Calculated properties

low-density a-InGaZnO4 model with ρ = 5.53 g·cm⁻³, O atom (bonded to 4 In; 3.18 Å from the defect) at an O vacancy holding two H (charge +2; as one H on metal and a hydroxyl; the missing O was bonded to 2 In and 2 Zn; nearest metals In at 1.9 Å, In at 2.1 Å, Zn at 2.4 Å, Zn at 3.1 Å and Ga at 3.6 Å)
functional: HSE06 on r2SCAN geometries
remark: such values missed their lab check; a learned potential made the glass
¹⁷O quadrupole coupling C_Q (eQV_zz/h): 2.26 MHz